Calculated properties

When Hg4Cd5ZnTe2S8 (C2) is calculated with DFT-HSE06, the theoretical bandgap energy is 0.95 eV.

When Ir2 Mo3 O12 (R-3c, No. 167) is calculated with DFT-HSE06, the theoretical bandgap energy is 2.60 eV.

When cubic Sc2O3 (Ia-3) is calculated with DFT-r2SCAN, the theoretical bandgap energy is 4.44 eV. In experiments on it, the band gap is 5.9 eV (single crystal).

We ran DFT-HSE06 on As4 Be2 Si1 Sn1 (I-4, No. 82) and found that its theoretical bandgap energy is 1.30 eV.

We ran DFT-r2SCAN on TiW2O6 (P21/c) and found that its theoretical bandgap energy is 0.00 eV.

When Co1 Nb1 O4 (I41md, No. 109) is calculated with DFT-HSE06, the theoretical bandgap energy is 3.28 eV.

When (N2)(N2O4) (P42/mnm) is calculated with r2SCAN+rVV10, the theoretical bandgap energy is 3.36 eV.

When Al17 Mn7 O32 (P-43m, No. 215) is calculated with DFT-r2SCAN, the theoretical bandgap energy is 0.00 eV.